Relaxed structures from a DFT study of these cases:
- H2 adsorbed on amorphous Ta2O5 with 4.7 OH per nm², carrying the product of O-H* + RuCp2 → O-Ru(C5H5)* + CpH
- the reaction Ru(C5H5)* + H2 → RuH* + CpH on amorphous Ta2O5 with 4.7 OH per nm², carrying the product of O-H* + RuCp2 → O-Ru(C5H5)* + CpH
- the reaction Ru(C5H5)* + H2 → RuH(C5H5)* + H* (with that H on an atom that held the fragment) on amorphous Ta2O5 with 4.7 OH per nm², carrying the product of O-H* + RuCp2 → O-Ru(C5H5)* + CpH

They can include metastable forms and reference structures, such as a clean host or a free molecule. Learned potentials proposed many of the starting structures, and made any amorphous part.

A slab (C5H16O66RuTa24), relaxed in r2SCAN+rVV10 with the first 49 atoms held:
112
Lattice="11.1278 0 0 -0.443 11.4116 0 0 0 30" pbc="T T F"
H 3.724 9.519 6
H 2.882 7.387 6.176
O 2.842 9.295 6.318
O 2.924 6.495 6.567
H 0.595 9.244 6.573
H 1.854 0.684 7.546
O 0.745 9.534 7.479
H 6.773 5.905 7.679
O 9.882 7.999 7.74
O 7.698 6.181 7.752
O 4.599 10.292 7.785
O 2.536 0.328 8.125
O 4.84 5.154 8.054
Ta 2.679 9.712 8.248
Ta 3.183 6.081 8.387
O 7.596 0.341 8.471
O 9.711 10.951 8.577
H 5.228 4.592 8.747
O 1.61 5.16 8.701
O 10.525 2.332 8.774
O 10.202 5.142 8.752
Ta 9.133 6.652 8.841
O 3.209 7.957 8.753
Ta 5.841 0.005 9.033
O 1.934 2.64 8.963
Ta 10.502 9.309 9.037
O 4.866 1.625 9.154
Ta 9.224 1.087 9.33
Ta 0.372 3.85 9.551
O 7.918 2.576 9.663
O 1.227 9.526 9.707
Ta 3.028 1.444 9.814
O 8.508 8.423 9.819
O 3.427 10.754 9.916
O -0.254 7.551 10.128
O 3.652 5.792 10.381
O 8.093 5.994 10.474
O 5.946 4.169 10.618
O 5.814 10.594 10.649
Ta 7.89 4.029 10.814
O 9.86 3.814 10.904
O 9.649 0.663 11.041
O 5.704 8.032 10.97
O 10.435 9.963 11.014
O 1.763 1.004 11.234
O 3.557 2.826 11.165
O 1.224 3.877 11.188
Ta 7.494 7.897 11.373
O 2.809 8.551 11.393
Ta 0.81 8.43 11.545
Ta 4.331 4.615 11.551
Ta 4.38 9.514 11.609
Ta -0.198 11.407 12.218
O 1.211 6.753 12.389
O 7.685 9.43 12.421
O 3.777 11.212 12.506
O -0.031 2.037 12.563
O 8.019 3.513 12.586
Ta 1.964 2.713 12.719
O 10.208 8.107 12.745
O 0.985 9.98 12.733
O 2.925 4.595 12.945
O 5.37 5.528 12.886
Ta 10.057 3.605 12.965
O 9.945 5.45 13.012
O 7.687 6.833 13.006
O 4.831 9.012 13.345
O 3.587 2.299 13.691
O 9.685 11.181 13.683
O 1.654 0.88 13.766
O 0.799 3.933 13.837
Ta 1.756 5.845 14
O 7.106 0.068 14.103
Ta 3.519 0.39 14.086
Ta 9.653 7.024 14.105
Ta 8.107 10.312 14.075
O 3.069 7.169 14.184
Ta 6.476 5.968 14.331
O 9.414 3.191 14.743
O 0.169 6.655 14.911
O 8.532 8.521 14.87
O 2.873 10.072 15
Ta 3.977 8.545 15.135
O 6.288 4.277 15.239
O 8.322 5.704 15.182
O 5.631 7.239 15.287
O 4.876 0.757 15.455
O 2.372 5.289 15.803
Ta 8.019 3.774 15.851
Ta 6.605 0.311 16.058
O 5.389 9.699 16.122
O 7.885 10.591 16.059
O 7.43 2.022 16.258
H 1.943 4.573 16.278
H 6.078 9.117 16.474
H 2.972 6.873 16.729
O 3.275 7.802 16.745
Ru 9.028 9.005 16.807
H 0.698 8.499 17.032
H 10.169 6.398 17.381
O 8.536 4.267 17.612
C -0.216 8.5 17.611
C 10.037 7.389 17.786
O 6.359 0.191 17.961
C 10.357 9.628 18.319
H 8.496 3.659 18.355
H -0.344 10.619 18.355
H 5.421 10.919 18.417
C 8.916 7.842 18.553
H 8.051 7.247 18.805
C 9.13 9.218 18.912
H 8.45 9.845 19.469

A slab (H12O66RuTa24), relaxed in r2SCAN+rVV10 with the first 49 atoms held:
103
Lattice="11.1278 0 0 -0.443 11.4116 0 0 0 30" pbc="T T F"
H 3.724 9.519 6
H 2.882 7.387 6.176
O 2.842 9.295 6.318
O 2.924 6.495 6.567
H 0.595 9.244 6.573
H 1.854 0.684 7.546
O 0.745 9.534 7.479
H 6.773 5.905 7.679
O 9.882 7.999 7.74
O 7.698 6.181 7.752
O 4.599 10.292 7.785
O 2.536 0.328 8.125
O 4.84 5.154 8.054
Ta 2.679 9.712 8.248
Ta 3.183 6.081 8.387
O 7.596 0.341 8.471
O 9.711 10.951 8.577
H 5.228 4.592 8.747
O 1.61 5.16 8.701
O 10.525 2.332 8.774
O 10.202 5.142 8.752
Ta 9.133 6.652 8.841
O 3.209 7.957 8.753
Ta 5.841 0.005 9.033
O 1.934 2.64 8.963
Ta 10.502 9.309 9.037
O 4.866 1.625 9.154
Ta 9.224 1.087 9.33
Ta 0.372 3.85 9.551
O 7.918 2.576 9.663
O 1.227 9.526 9.707
Ta 3.028 1.444 9.814
O 8.508 8.423 9.819
O 3.427 10.754 9.916
O -0.254 7.551 10.128
O 3.652 5.792 10.381
O 8.093 5.994 10.474
O 5.946 4.169 10.618
O 5.814 10.594 10.649
Ta 7.89 4.029 10.814
O 9.86 3.814 10.904
O 9.649 0.663 11.041
O 5.704 8.032 10.97
O 10.435 9.963 11.014
O 1.763 1.004 11.234
O 3.557 2.826 11.165
O 1.224 3.877 11.188
Ta 7.494 7.897 11.373
O 2.809 8.551 11.393
Ta 0.806 8.429 11.532
Ta 4.333 4.627 11.566
Ta 4.384 9.508 11.635
Ta -0.206 11.401 12.226
O 1.19 6.717 12.34
O 7.655 9.436 12.434
O -0.049 2.033 12.539
O 3.771 11.209 12.477
O 8.004 3.474 12.577
Ta 1.952 2.71 12.697
O 10.203 8.088 12.677
O 1.002 9.978 12.708
O 2.91 4.595 12.934
O 5.368 5.567 12.904
Ta 10.012 3.563 12.969
O 9.951 5.402 12.977
O 7.679 6.812 12.983
O 4.824 9.045 13.436
O 1.62 0.897 13.743
O 3.563 2.294 13.688
O 9.761 11.121 13.73
O 0.78 3.9 13.847
Ta 3.476 0.383 14.046
Ta 1.641 5.795 13.963
Ta 9.626 7.013 14.032
O 7.232 0.238 14.077
O 2.896 7.227 14.134
Ta 8.11 10.328 14.075
Ta 6.446 6.031 14.374
O 9.382 3.166 14.754
O 0.114 6.632 14.903
O 8.649 8.475 14.859
O 2.674 10.103 14.963
Ta 3.71 8.548 15.128
O 8.32 5.686 15.159
O 6.266 4.332 15.256
O 4.849 0.703 15.379
O 5.343 7.16 15.359
Ru 6.714 8.662 15.613
O 2.4 5.313 15.733
Ta 8 3.794 15.852
Ta 6.58 0.339 16.017
O 7.68 10.46 16.043
H 2.148 4.491 16.163
O 7.365 2.033 16.259
O 5.066 9.66 16.378
H 2.789 6.893 16.734
O 3.039 7.84 16.753
H 7.368 8.32 16.969
H 4.946 9.57 17.334
O 8.551 4.246 17.597
O 6.29 0.201 17.918
H 8.81 5.123 17.892
H 6.746 0.665 18.622

A slab (C5H16O66RuTa24), relaxed in r2SCAN+rVV10 with the first 49 atoms held:
112
Lattice="11.1278 0 0 -0.443 11.4116 0 0 0 30" pbc="T T F"
H 3.724 9.519 6
H 2.882 7.387 6.176
O 2.842 9.295 6.318
O 2.924 6.495 6.567
H 0.595 9.244 6.573
H 1.854 0.684 7.546
O 0.745 9.534 7.479
H 6.773 5.905 7.679
O 9.882 7.999 7.74
O 7.698 6.181 7.752
O 4.599 10.292 7.785
O 2.536 0.328 8.125
O 4.84 5.154 8.054
Ta 2.679 9.712 8.248
Ta 3.183 6.081 8.387
O 7.596 0.341 8.471
O 9.711 10.951 8.577
H 5.228 4.592 8.747
O 1.61 5.16 8.701
O 10.525 2.332 8.774
O 10.202 5.142 8.752
Ta 9.133 6.652 8.841
O 3.209 7.957 8.753
Ta 5.841 0.005 9.033
O 1.934 2.64 8.963
Ta 10.502 9.309 9.037
O 4.866 1.625 9.154
Ta 9.224 1.087 9.33
Ta 0.372 3.85 9.551
O 7.918 2.576 9.663
O 1.227 9.526 9.707
Ta 3.028 1.444 9.814
O 8.508 8.423 9.819
O 3.427 10.754 9.916
O -0.254 7.551 10.128
O 3.652 5.792 10.381
O 8.093 5.994 10.474
O 5.946 4.169 10.618
O 5.814 10.594 10.649
Ta 7.89 4.029 10.814
O 9.86 3.814 10.904
O 9.649 0.663 11.041
O 5.704 8.032 10.97
O 10.435 9.963 11.014
O 1.763 1.004 11.234
O 3.557 2.826 11.165
O 1.224 3.877 11.188
Ta 7.494 7.897 11.373
O 2.809 8.551 11.393
Ta 0.809 8.43 11.544
Ta 4.329 4.612 11.553
Ta 4.379 9.513 11.611
Ta -0.201 11.408 12.218
O 1.211 6.758 12.397
O 7.681 9.42 12.438
O 3.773 11.208 12.506
O -0.034 2.038 12.559
O 8.018 3.512 12.585
Ta 1.96 2.714 12.719
O 10.195 8.1 12.719
O 0.977 9.977 12.737
O 2.921 4.599 12.946
O 5.378 5.499 12.9
Ta 10.052 3.6 12.964
O 9.953 5.445 12.998
O 7.687 6.831 13.011
O 4.826 9.003 13.345
O 3.579 2.295 13.688
O 9.675 11.19 13.68
O 1.644 0.878 13.765
O 0.795 3.93 13.839
Ta 1.75 5.842 14.007
O 7.096 0.055 14.106
Ta 3.506 0.381 14.085
Ta 9.651 7.018 14.084
Ta 8.107 10.312 14.087
O 3.067 7.158 14.201
Ta 6.486 5.954 14.34
O 9.41 3.193 14.742
O 0.153 6.665 14.915
O 8.601 8.543 14.898
O 2.875 10.063 14.995
Ta 3.982 8.54 15.14
O 8.336 5.707 15.187
O 6.31 4.286 15.288
O 5.645 7.237 15.282
O 4.858 0.763 15.45
O 2.353 5.277 15.808
Ta 8.042 3.763 15.886
Ta 6.584 0.322 16.063
O 5.381 9.698 16.125
O 7.87 10.608 16.066
O 7.428 2.013 16.257
H 1.96 4.527 16.262
H 6.059 9.131 16.524
H 2.982 6.875 16.748
O 3.307 7.796 16.761
Ru 8.753 8.943 16.922
H 10.194 6.499 17.326
O 8.636 4.178 17.621
C 9.715 7.301 17.87
O 6.3 0.189 17.954
H 0.242 8.795 17.984
H 8.885 4.994 18.06
H 7.554 6.685 18.092
C 10.349 8.534 18.224
C 8.34 7.408 18.265
H 5.287 10.965 18.39
C 8.156 8.682 18.924
C 9.398 9.373 18.901
H 7.228 9.055 19.329
H 9.579 10.369 19.273
